Simulation summary

compound; symmetry; method; result
Zn2GaAl3O8; R-3m; WC; formation energy from the elements -2.63 eV/atom
AuC2N2Na; No. 148; PBEsol+D3(BJ); computed E_g 1.32 eV